Calculated properties

PBE0-D3(BJ)//ωB97X-D3(BJ) run on gaseous Sn(NH2)4, name: tetraamidotin (remark: not checked against measurements) finished: vertical IP = 8.69 eV, ionization energy (adiabatic) = 8.27 eV, adiabatic electron affinity = 0.09 eV, VDE (anion) = 1.39 eV
r²SCAN+rVV10 run on (2×1)-reconstructed Si(100) surface with one Si–OH and one Si–H per dimer, all Si–OH on the same side of the row, O atom (bonded to Mo; one of 2 alike) of intact adsorbed MoO2Cl2, adsorbed at a surface density of 0.85 × 10¹⁴ per cm² (remark: at best metastable, as a reacted form is lower) finished: O–Mo bond length = 1.69 Å, vertical distance above the highest heavy atom of the adsorbate-free surface = -0.5 Å